| Crystal | Symmetry | Functional | Result |
|---|---|---|---|
| YTi2Co3 | P4/mmm | r²SCAN | magnetic moment at the Y site -0.14 μB; magnetic moment at the Ti site -0.41 μB |
| CrGaMn6N2 | P4/mmm | r²SCAN | magnetic moment at the Cr site -3.75 μB; magnetic moment at the Ga site -0.10 μB; magnetic moment at the N site -0.05 μB |
| BFe4Y | P6/mmm | r²SCAN | magnetic moment at the B site -0.20 μB |
| Ba5H2N4Pu | Amm2 | r²SCAN | magnetic moment at the Pu site 3.44 μB |
| CrI6MnTl | P312 | r2SCAN+U+rVV10 | magnetic moment at the Mn site 4.61 μB; magnetic moment at the Cr site 3.23 μB; magnetic moment at the I site -0.04 μB |
| CrCs2S4V | Fddd | r2SCAN+rVV10 | magnetic moment at the Cr site 3.14 μB; magnetic moment at the V site 1.00 μB; magnetic moment at the S site -0.04 μB |
| CMn2 | P-31m | r²SCAN | magnetic moment at the Mn site 2.54 μB |
| RbMoBr6 | C2/c | r2SCAN+U+rVV10 | magnetic moment at the Mo site 1.09 μB |